According to r2SCAN molecular dynamics, one impact of a neutral 5 eV O atom on bare monoclinic HfO2(-111) (incident along the normal, aimed at a point 0.1 Å from the highest Hf atom, on a line that passes 1.69 Å from O at the top and 0.10 Å from Hf 0.9 Å below the top, slab at 0 K) (remark: one trajectory, not a mean) has a maximum oxygen penetration past the outermost surface atom (negative if short of it) of -0.61 angstrom, a r_min(projectile–Hf) over the trajectory of 1.53 angstrom and a r_min(projectile–O) over the trajectory of 1.40 angstrom.
According to vdW-DF2, H2O adsorbed on the clean Ru(0001) surface (undissociated, 0.99 molecules/nm²) (remark: the same calculation in r2SCAN+rVV10 missed its lab check) has an electronic adsorption energy ΔE_ads, exothermic negative of -0.44 eV.
According to ωB97M-V//r2SCAN+rVV10, NF3 on the 2×1 reconstructed Ge(100) surface terminated by one Cl per dimer atom (coverage 0.78 per nm², reacted: split into NF2 (on Ge) and F (on Ge), 1 F-N bond opened) (remark: not checked against measurements; other products may be lower) has an E_ads for reactive adsorption from the gas phase (negative if exothermic) of -1.43 eV.
At the LDA on PBEsol geometries level, randomly located oxygen interstitial defects (O_i) in titanium disilicide (TiSi2) in Fddd, no. 70 (6.2 defects per 100 lattice sites) (remark: the interstitials may not be on their most stable site) shows a DOS at EF of 0.33 states/(eV atom).
At the ωB97X-D3(BJ) level, the product complex of the gas-phase reaction Hf(N(CH3)2)3Cp + HOSiH2OSiH2OH → Hf(OSiH2OSiH2OH)(N(CH3)2)3 + CpH (singlet; second reactant: a molecular model of a pair of neighbouring silanols; surface modeled: silica) shows a molar entropy at 298 K and 1 bar referenced to the isolated reactants of -199.5 J/(mol K), a bond length d_Hf–O of the additional bond between the two reacting species of 2.41 angstrom, a Hf-O Mayer bond order (extra bond between the reactants) of 0.27 and a net Hirshfeld charge on the first reactant moiety of 0.18 e.
At the PBEsol + Boltzmann transport with electron-phonon scattering level, AlB2-type lutetium diboride (remark: the same calculation in r2SCAN missed its lab check on Hall coefficients for a constant mean free path) shows a low-field Hall coefficient R0 for H ∥ a at T = 295 K of 0.656 ×10⁻¹⁰ m³/C, an initial slope dρ_H/dB of the ordinary Hall resistivity at 295 K for B ∥ c (negative if electron-like) of -0.069 ×10⁻¹⁰ m³/C, an ordinary RH at 295 K (low-field limit, directional average, negative if electron-like) of 0.415 ×10⁻¹⁰ m³/C and a phonon-limited μH at 295 K (from directional averages) of 4.6 cm²/Vs.
At the PBEsol on HSE06 geometries level, the point defect F_O in rutile titania (q = 0, S = 1/2, approximate Cs symmetry) shows a combined contribution of all fluorine atoms to the net spin magnetisation of 0.01 electrons, a combined contribution of all oxygen atoms to the net spin magnetisation of 0.02 electrons and a combined contribution of all titanium atoms to the net spin magnetisation of 0.97 electrons.
According to HSE06 (relaxed in HSE06), the molecular O2 interstitial defect in amorphous InZnO (In/Zn = 1/1) (at a site beside a void where it rests at charge -1 as a superoxide ion, with O bonded to Zn at 1.99 Å, Zn at 2.09 Å, and O bonded to Zn at 2.32 Å, In at 2.41 Å, Fermi level at the conduction band minimum, against O2 gas) (remark: a learned potential made the glass; not checked against measurements, and a related check on crystals missed; without dispersion; one site in one model) has a formation energy of the defect in the -1 charge state of 1.29 eV.